the gas-phase reaction Rh(MeCp)(cod) → Rh(MeCp) + cod (cod: 1,5-cyclooctadiene) was studied in a collision-limit estimate on CCSD(T)//PBE0-D3(BJ) (remark: not checked against measurements), where its log10 of the upper-bound first-order rate constant (s⁻¹) in the high-pressure limit at 200 °C equals -22.0, its log10 of the upper-bound first-order rate constant (s⁻¹) in the high-pressure limit at 300 °C equals -14.4 and its log10 of the upper-bound first-order rate constant (s⁻¹) in the high-pressure limit at 400 °C equals -9.1.
Within a collision-limit estimate on CCSD(T)//PBE0-D3(BJ), the gas-phase reaction AlCl2(OSiMe3) → AlCl2 + OSiMe3 (remark: not checked against measurements) is found to have a log10 of the upper-bound first-order rate constant (s⁻¹) in the high-pressure limit at 200 °C of -42.9, a log10 of the upper-bound first-order rate constant (s⁻¹) in the high-pressure limit at 300 °C of -32.0 and a log10 of the upper-bound first-order rate constant (s⁻¹) in the high-pressure limit at 400 °C of -24.4.
Within a collision-limit estimate on ωB97M(2)//PBE0-D3(BJ), the gas-phase reaction SeCl(OMe) → SeCl + OMe (remark: not checked against measurements) is found to have a log10 of the upper-bound first-order rate constant (s⁻¹) in the high-pressure limit at 200 °C of -8.4, a log10 of the upper-bound first-order rate constant (s⁻¹) in the high-pressure limit at 300 °C of -3.9 and a log10 of the upper-bound first-order rate constant (s⁻¹) in the high-pressure limit at 400 °C of -0.8.
the gas-phase reaction Nb(NEtMe)5 → Nb(NEtMe)4 + NEtMe was studied in a collision-limit estimate on r²SCAN-D4//PBE0-D3(BJ) (remark: not checked against measurements), where its log10 of the upper-bound first-order rate constant (s⁻¹) in the high-pressure limit at 200 °C equals -0.3, its log10 of the upper-bound first-order rate constant (s⁻¹) in the high-pressure limit at 300 °C equals 3.6 and its log10 of the upper-bound first-order rate constant (s⁻¹) in the high-pressure limit at 400 °C equals 6.2.
Within a collision-limit estimate on ωB97M-V//PBE0-D3(BJ), the gas-phase reaction PMe2(SMe) → PMe2 + SMe (remark: not checked against measurements) is found to have a log10 of the upper-bound first-order rate constant (s⁻¹) in the high-pressure limit at 200 °C of -12.5, a log10 of the upper-bound first-order rate constant (s⁻¹) in the high-pressure limit at 300 °C of -7.1 and a log10 of the upper-bound first-order rate constant (s⁻¹) in the high-pressure limit at 400 °C of -3.3.
Within a collision-limit estimate on CCSD(T)//PBE0-D3(BJ), the gas-phase reaction TeCl → Te + Cl (remark: not checked against measurements; spin-orbit coupling is treated only roughly) is found to have a log10 of the upper-bound first-order rate constant (s⁻¹) in the high-pressure limit at 200 °C of -12.7, a log10 of the upper-bound first-order rate constant (s⁻¹) in the high-pressure limit at 300 °C of -7.9 and a log10 of the upper-bound first-order rate constant (s⁻¹) in the high-pressure limit at 400 °C of -4.5.
Within a collision-limit estimate on ωB97M-V//PBE0-D3(BJ), the gas-phase reaction [MgF2]2 → 2 MgF2 (remark: not checked against measurements) is found to have a log10 of the upper-bound first-order rate constant (s⁻¹) in the high-pressure limit at 200 °C of -10.3, a log10 of the upper-bound first-order rate constant (s⁻¹) in the high-pressure limit at 300 °C of -5.5 and a log10 of the upper-bound first-order rate constant (s⁻¹) in the high-pressure limit at 400 °C of -2.2.
the gas-phase reaction InMe3(py) → InMe3 + pyridine (py: pyridine) was studied in a collision-limit estimate on PBE0-D3(BJ) (remark: not checked against measurements), where its log10 of the upper-bound first-order rate constant (s⁻¹) in the high-pressure limit at 200 °C equals 10.4, its log10 of the upper-bound first-order rate constant (s⁻¹) in the high-pressure limit at 300 °C equals 11.7 and its log10 of the upper-bound first-order rate constant (s⁻¹) in the high-pressure limit at 400 °C equals 12.6.
Within a collision-limit estimate on ωB97M(2)//PBE0-D3(BJ), the gas-phase reaction GaCl2(NEtMe) → GaCl(NEtMe) + Cl (remark: not checked against measurements) is found to have a log10 of the upper-bound first-order rate constant (s⁻¹) in the high-pressure limit at 200 °C of -30.0, a log10 of the upper-bound first-order rate constant (s⁻¹) in the high-pressure limit at 300 °C of -21.8 and a log10 of the upper-bound first-order rate constant (s⁻¹) in the high-pressure limit at 400 °C of -16.1.
Within a collision-limit estimate on CCSD(T)//PBE0-D3(BJ), the gas-phase reaction Fe(chd)(CO)3 → Fe(chd)(CO)2 + CO (chd: 1,3-cyclohexadiene) (remark: not checked against measurements; a ground state's spin is unsure; a large T1 diagnostic) is found to have a log10 of the upper-bound first-order rate constant (s⁻¹) in the high-pressure limit at 200 °C of -1.7, a log10 of the upper-bound first-order rate constant (s⁻¹) in the high-pressure limit at 300 °C of 1.8 and a log10 of the upper-bound first-order rate constant (s⁻¹) in the high-pressure limit at 400 °C of 4.3.
Within a collision-limit estimate on ωB97M(2)//PBE0-D3(BJ), the gas-phase reaction W(vinyl)Cl5 → WCl5 + vinyl (remark: not checked against measurements; spin-orbit coupling is treated only roughly) is found to have a log10 of the upper-bound first-order rate constant (s⁻¹) in the high-pressure limit at 200 °C of 3.3, a log10 of the upper-bound first-order rate constant (s⁻¹) in the high-pressure limit at 300 °C of 6.0 and a log10 of the upper-bound first-order rate constant (s⁻¹) in the high-pressure limit at 400 °C of 7.9.
Within a collision-limit estimate on ωB97M-V//PBE0-D3(BJ), the gas-phase reaction GaI3 → GaI2 + I (remark: not checked against measurements) is found to have a log10 of the upper-bound first-order rate constant (s⁻¹) in the high-pressure limit at 200 °C of -10.7, a log10 of the upper-bound first-order rate constant (s⁻¹) in the high-pressure limit at 300 °C of -5.8 and a log10 of the upper-bound first-order rate constant (s⁻¹) in the high-pressure limit at 400 °C of -2.4.
the gas-phase reaction GeMe3(NEt2) → GeMe3 + NEt2 was studied in a collision-limit estimate on r²SCAN-D4//PBE0-D3(BJ) (remark: not checked against measurements), where its log10 of the upper-bound first-order rate constant (s⁻¹) in the high-pressure limit at 200 °C equals -11.2, its log10 of the upper-bound first-order rate constant (s⁻¹) in the high-pressure limit at 300 °C equals -5.8 and its log10 of the upper-bound first-order rate constant (s⁻¹) in the high-pressure limit at 400 °C equals -2.1.
the gas-phase reaction CuF → Cu + F was studied in a collision-limit estimate on ωB97M(2)//PBE0-D3(BJ) (remark: not checked against measurements), where its log10 of the upper-bound first-order rate constant (s⁻¹) in the high-pressure limit at 200 °C equals -30.0, its log10 of the upper-bound first-order rate constant (s⁻¹) in the high-pressure limit at 300 °C equals -22.1 and its log10 of the upper-bound first-order rate constant (s⁻¹) in the high-pressure limit at 400 °C equals -16.6.
the gas-phase reaction SbH2Me → SbH2 + Me was studied in a collision-limit estimate on ωB97M-V//PBE0-D3(BJ) (remark: not checked against measurements), where its log10 of the upper-bound first-order rate constant (s⁻¹) in the high-pressure limit at 200 °C equals -8.6, its log10 of the upper-bound first-order rate constant (s⁻¹) in the high-pressure limit at 300 °C equals -4.0 and its log10 of the upper-bound first-order rate constant (s⁻¹) in the high-pressure limit at 400 °C equals -0.8.
Within a collision-limit estimate on ωB97M(2)//PBE0-D3(BJ), the gas-phase reaction SiF4(NH2Me) → SiF4 + MeNH2 (remark: not checked against measurements) is found to have a log10 of the upper-bound first-order rate constant (s⁻¹) in the high-pressure limit at 200 °C of 12.6.
the gas-phase reaction [GaH2(OH)]2 → 2 GaH2(OH) was studied in a collision-limit estimate on r²SCAN-D4//PBE0-D3(BJ) (remark: not checked against measurements), where its log10 of the upper-bound first-order rate constant (s⁻¹) in the high-pressure limit at 200 °C equals -1.1, its log10 of the upper-bound first-order rate constant (s⁻¹) in the high-pressure limit at 300 °C equals 2.3 and its log10 of the upper-bound first-order rate constant (s⁻¹) in the high-pressure limit at 400 °C equals 4.8.
Within a collision-limit estimate on ωB97M(2)//PBE0-D3(BJ), the gas-phase reaction Fe(CO)4(OH2) → Fe(CO)4 + H2O (remark: not checked against measurements; far from the other functionals; a ground state's spin is unsure) is found to have a log10 of the upper-bound first-order rate constant (s⁻¹) in the high-pressure limit at 200 °C of 6.3, a log10 of the upper-bound first-order rate constant (s⁻¹) in the high-pressure limit at 300 °C of 8.3 and a log10 of the upper-bound first-order rate constant (s⁻¹) in the high-pressure limit at 400 °C of 9.7.
Within a collision-limit estimate on ωB97M-V//PBE0-D3(BJ), the gas-phase reaction VCl3(SMe) → VCl3 + SMe (remark: not checked against measurements; unsure, as CCSD(T) disagrees) is found to have a log10 of the upper-bound first-order rate constant (s⁻¹) in the high-pressure limit at 200 °C of -2.8, a log10 of the upper-bound first-order rate constant (s⁻¹) in the high-pressure limit at 300 °C of 0.9 and a log10 of the upper-bound first-order rate constant (s⁻¹) in the high-pressure limit at 400 °C of 3.5.
the gas-phase reaction V(NtBu)F3 → V(NtBu)F2 + F was studied in a collision-limit estimate on PBE0-D3(BJ) (remark: not checked against measurements), where its log10 of the upper-bound first-order rate constant (s⁻¹) in the high-pressure limit at 200 °C equals -34.4, its log10 of the upper-bound first-order rate constant (s⁻¹) in the high-pressure limit at 300 °C equals -25.2 and its log10 of the upper-bound first-order rate constant (s⁻¹) in the high-pressure limit at 400 °C equals -18.8.
Within a collision-limit estimate on PBE0-D3(BJ), the gas-phase reaction Ti(NiPr2)(OMe)3 → Ti(OMe)3 + NiPr2 (remark: not checked against measurements) is found to have a log10 of the upper-bound first-order rate constant (s⁻¹) in the high-pressure limit at 200 °C of -9.1, a log10 of the upper-bound first-order rate constant (s⁻¹) in the high-pressure limit at 300 °C of -3.7 and a log10 of the upper-bound first-order rate constant (s⁻¹) in the high-pressure limit at 400 °C of 0.1.
the gas-phase reaction TaF2Cl3 → TaFCl3 + F was studied in a collision-limit estimate on ωB97M(2)//PBE0-D3(BJ) (remark: not checked against measurements), where its log10 of the upper-bound first-order rate constant (s⁻¹) in the high-pressure limit at 200 °C equals -41.1, its log10 of the upper-bound first-order rate constant (s⁻¹) in the high-pressure limit at 300 °C equals -30.8 and its log10 of the upper-bound first-order rate constant (s⁻¹) in the high-pressure limit at 400 °C equals -23.5.
the gas-phase reaction SiCl2(OH)2 → SiCl(OH)2 + Cl was studied in a collision-limit estimate on CCSD(T)//PBE0-D3(BJ) (remark: not checked against measurements), where its log10 of the upper-bound first-order rate constant (s⁻¹) in the high-pressure limit at 200 °C equals -35.1, its log10 of the upper-bound first-order rate constant (s⁻¹) in the high-pressure limit at 300 °C equals -26.0 and its log10 of the upper-bound first-order rate constant (s⁻¹) in the high-pressure limit at 400 °C equals -19.6.
the gas-phase reaction In(MeCp) → In + MeCp was studied in a collision-limit estimate on CCSD(T)//PBE0-D3(BJ) (remark: not checked against measurements; spin-orbit coupling is treated only roughly), where its log10 of the upper-bound first-order rate constant (s⁻¹) in the high-pressure limit at 200 °C equals -16.6, its log10 of the upper-bound first-order rate constant (s⁻¹) in the high-pressure limit at 300 °C equals -10.8 and its log10 of the upper-bound first-order rate constant (s⁻¹) in the high-pressure limit at 400 °C equals -6.7.